formula	space group	case	functional	remark	result
4H-silicon carbide	-	platinum-for-silicon substitution, 4H polytype, charge +1, spin 1/2, on the hexagonal site of Si, about Cs symmetry, nucleus: Pt with 4 C at 2.01 to 2.07 Å, part of the defect and with the most spin	r2SCAN on HSE06 geometries	transition-metal guests' couplings missed their lab check; the orbital term is left out, and may be large; in a test radical the isotropic part was over 25% off the all-electron value	axial hyperfine parameter b for platinum-195 (defined by A∥ = a + 2b) 323 MHz
amorphous Ga2O3	-	O atom (bonded to 3 Ga; 2.11 Å from the defect) at interstitial H (charge +1; as a hydroxyl; nearest metals Ga at 2.4 Å, Ga at 2.5 Å, Ga at 2.7 Å, Ga at 3.0 Å and Ga at 3.5 Å)	DFT (r2SCAN)	such values missed their lab check; a learned potential made the glass; includes a lasting rearrangement of the glass	¹⁷O quadrupolar coupling constant C_Q -4.07 MHz; quadrupolar asymmetry parameter ηQ 0.54
α-AlF3(01-12) at the pentacoordinated surface site	-	ligand transfer F* + AlCl(CH3)2 → Cl* + AlF(CH3)2, which hands Cl to a top Al atom (originally bonded to 5 F; already with 2 Cl in place of as many F), periodic surface cell, 1.92 nm² in area	HSE06-D3(BJ)//r2SCAN+rVV10	r2SCAN+rVV10 missed its lab check on barriers; a higher saddle may lie on the way; a lower path may exist; other bonds change too; the barrier may be largely the molecule's release from another site; the ligand ends on another atom	max_(i<j) (Ej − Ei) along the reaction path, including desorption 2.77 eV
otherwise H-covered diamond(111)	-	reaction BH2* → BH* + H* (decomposition of an adsorbed fragment; the group's H moves to a surface C atom that is two bonds from its site) at two neighbouring top atoms (C-BH2 and bare C), simulation box cross-sectional area: 0.88 nm2	HSE06-D3(BJ)//r2SCAN+rVV10	r2SCAN+rVV10 missed its lab check on barriers	barrier height ΔE‡ 1.00 eV; reverse barrier 0.93 eV
a shorted capacitor of polar (Pca21) Hf0.5Zr0.5O2 (001) between W(110) electrodes	-	8 cation planes thick, ordered alloy, bcc W strained to fit the film, abrupt single-domain model, polarization counted from cubic fluorite, with 1 O added for each outermost cation at its top interface, at the top electrode	PBEsol on r2SCAN+rVV10 geometries	the same calculation in r2SCAN+rVV10 missed its lab check; includes any change in the interface's bonding	electron barrier with polarization pointing away from the electrode minus that with it pointing toward the electrode 0.52 eV
OCFO* dissociation to CFO* + O* at the (111) surface of copper	-	-	RPBE//rev-vdW-DF2	not checked against measurements	reaction energy with each species adsorbed separately 1.50 eV
Si3N4 (amorphous, surface F: 4.3 nm⁻², surface NH: 4.3 nm⁻²)	-	etch step (*N)2SiF2 + ClF3(g) → (*N)SiF3 + *N(ClF2) (ClF3 breaking the Si-N back bond; once the site has reacted with 1 HF), cleavage of the 1.72 Å bond of the Si initially coordinated by F at 1.58 and 1.58 Å and N at 1.72 and 1.74 Å, cell area 1.16 nm²	HSE06-D3(BJ)//r2SCAN+rVV10	one patch of a glass that a learned potential made; one site of one small amorphous model; the surface is metastable, as it has a lower form	calculated E_gap (thin slab, incl. surface states, before reaction) 5.04 eV; position of the slab's highest filled level prior to reaction, with the vacuum level set to zero -6.97 eV; E_LUMO − E_vac of the slab before reaction -1.93 eV
cubic NiSi2 (nickel disilicide)	Fm-3m, cubic	vacancy-mediated migration of bismuth, replacing silicon, with a silicon-site vacancy as its partner	DFT (r2SCAN)	-	Bader charge on Bi at the saddle point 0.38 e; transition-state bismuth magnetic moment 0 Bohr magnetons; transition-state relaxation volume 10.7 Å3; shortest Bi–Ni separation in the transition-state geometry 2.49 angstrom; shortest Bi–Si separation in the transition-state geometry 2.83 angstrom
a shorted capacitor of tetragonal (P4mm) PbTiO3 (001) between Ru-ended RuAl(001) electrodes	-	16 cation planes thick, ending in TiO2 below and PbO above, CsCl-type RuAl strained to fit the film, abrupt single-domain model, polarized away from the top interface	r2SCAN+rVV10	not checked against measurements; the electrode is strained by up to 8.0%; carriers spilled into the film in r2SCAN+rVV10, so barriers and fields reflect a pinned band edge, not the interface	out-of-plane electric field E_film (negative if opposed to the polarization P) -1.8 MV/cm
rock-salt magnesium oxide	-	vanadium-for-magnesium substitution, lowest-energy configuration for each charge state	hybrid DFT (HSE06)	the supercell may bias an open shell's anisotropy; not checked against measurements	dE_f/dε for biaxial strain in the (001) plane, tension positive, q = 0 -25 meV/%; ∂E_form/∂ε for [110] uniaxial loading with free lateral relaxation, tensile strain positive, charge 0 -12 meV/%
elementary step CH3OH* → CH2OH* + H* on C6H6-covered Mo(321) with 1.2 preadsorbed C6H6 per nm²	-	slab area 1.67 × 10⁻¹⁴ cm² per cell	r2SCAN+rVV10//rev-vdW-DF2	the same calculation in rev-vdW-DF2 missed its lab check on clean surfaces' barriers; any barrier to entering the layer is left out	TS energy vs. gas-phase reactant -0.44 eV
gas-phase abstraction Cu(iPr-amd) + O → Cu(CH3CH(CH3)NC(CH2)NCH(CH3)CH3) + OH	-	iPr-amd: N,N'-diisopropylacetamidinate	transition-state theory with Eckart tunneling on PW6B95-D3(BJ)//ωB97X-D3(BJ)	not checked against measurements; in ωB97M-V at 300 °C it's limited by collisions, so only an upper bound; overstated, as the saddle lies below the reactants; the pair may be trapped as a complex	log10 rate constant (cm3 molecule-1 s-1, 100 °C, high-P limit) -9.2; log10 rate constant (cm3 molecule-1 s-1, 200 °C, high-P limit) -9.2; log10 rate constant (cm3 molecule-1 s-1, 300 °C, high-P limit) -9.1; log10 rate constant (cm3 molecule-1 s-1, 400 °C, high-P limit) -9.1
hexagonal TaN (tantalum nitride)	P-62m, hexagonal	interstitial vanadium diffusion	DFT (r2SCAN)	not checked against measurements; may not be converged with the cell's size	formation energy of the highest transition state for V migration, referenced to bulk V 9.10 eV
wurtzite CdSe (P63mc) with Ga on 2.78% of the Cd sites (4.9×10²⁰ cm⁻³)	-	periodic array of neutral dopants, at the undoped r2SCAN+rVV10 lattice, no spin-orbit coupling	TASK on r2SCAN geometries	the same calculation in HSE06 missed its lab check	calculated bandgap shift of the undoped host with the same number of added electrons and a uniform compensating background -0.042 eV; absorption-edge upshift ΔE (undoped host + jellium, same electron concentration n) 1.068 eV; conductivity effective mass of the undoped host with an equal electron concentration in jellium 0.339 m_0; unscreened ωp of the jellium-compensated pristine host at equal electron concentration 1.41 eV
sinoite (disilicon dinitride oxide)	-	nitrogen–oxygen complex (N_O–O_N), charge +1, spin 1/2, about C1 symmetry, nucleus: Si with 3 N at 1.66 to 1.70 Å and 1 O at 1.78 Å, 1.66 Å from the atom with the most spin	PBEsol on HSE06 geometries	the isotropic part lacks core polarization	isotropic ²⁹Si hyperfine parameter A_iso 29.0 MHz; ²⁹Si anisotropic hyperfine parameter b (with A∥ = a + 2b) -1.49 MHz
additional Ir atom in carbon-doped oxide (SiCOH) with one methyl per Si atom	-	charge state q = 0, arithmetic mean over cells	DFT (r2SCAN)	the glass is a bond-switching model; a saddle is unconfirmed	Bader charge of iridium (Ir) at the saddle point of the diffusion hop 0.17 e; saddle-point net spin moment for migration 1 Bohr magnetons; NN distance of Ir (migration transition state, TS) 1.56 angstrom; strain energy of the glass at the transition state of migration 5.48 eV